Simulation summary

- cubic boron nitride, carbon–sulfur complex (C_N–S_N), charge +1, spin 1/2, about Cs symmetry, nucleus: B with 3 N at 1.56 to 1.59 Å and 1 C at 1.57 Å, 1.57 Å from the atom with the most spin, mean of 2 alike: DD-PBE0 on HSE06 geometries ¹¹B Fermi contact term A_iso -11.7 MHz, dipolar hyperfine coupling T of ¹¹B (A∥ = a_iso + 2T) 1.38 MHz, e²qQ/h for ¹¹B -1.30 MHz, integrated spin magnetization in the atom's Voronoi volume -0.002 electrons